Task: estimate the GGA-PBEsol result for ZrGe3Si2N8 (C2) (-3% biaxial strain in the (001) plane).
Answer: ⟨σ∥⟩ (tension positive) -11.69 GPa

Q: What does LDA give for GaAlSb2 (Cm) (+2.4% biaxial (001) strain at constant perpendicular cell length)?
A: The ⟨σ∥⟩ (tension positive) is 2.813 GPa.

Q: What does GGA-PBE give for Na4TeO5 (P-1) (-3.6% biaxial strain in the (100) plane, other dimensions held)?
A: The ⟨σ∥⟩ (tension positive) is -6.146 GPa.

Task: estimate the GGA-PBEsol result for ZrCuHg2 (F-43m) (+3% biaxial (001) strain at constant perpendicular cell length) (remark: doubtful).
Answer: ⟨σ∥⟩ (tension positive) 6.374 GPa

Q: What does WC give for TiSiO4 (C2) (+0.5% (001) biaxial strain)?
A: The ⟨σ∥⟩ (tension positive) is 0.727 GPa.

Task: estimate the GGA-PBE result for Ba3HfTi2O9 (P4mm) (-2.4% (001) biaxial strain).
Answer: ⟨σ∥⟩ (tension positive) -5.066 GPa

Task: estimate the GGA-PBEsol result for IrCu2 (I4/mmm) (-1% (110) biaxial strain) (remark: doubtful).
Answer: ⟨σ∥⟩ (tension positive) -2.841 GPa

Task: estimate the GGA-PBE result for In4GaSb5 (Cm) (-2.4% (001) biaxial strain).
Answer: ⟨σ∥⟩ (tension positive) -1.706 GPa

Q: What does r²SCAN give for Cd2ZnSSe2 (Cm) (+2% biaxial (100) strain at constant perpendicular cell length)?
A: The ⟨σ∥⟩ (tension positive) is 2.386 GPa.

Q: What does GGA-PBE give for RbAlO2 (Fd-3m) (+3% biaxial (110) strain at constant perpendicular cell length)?
A: The ⟨σ∥⟩ (tension positive) is 5.815 GPa.

Task: estimate the MACE-MPA-0 (machine-learned potential) result for HfWO4 (Pc) (-2.25% biaxial (100) strain at constant perpendicular cell length).
Answer: ⟨σ∥⟩ (tension positive) -9.037 GPa

Task: estimate the GGA-PBEsol result for Ge3Si3N8 (R3) (-2.4% (0001) biaxial strain).
Answer: ⟨σ∥⟩ (tension positive) -12.75 GPa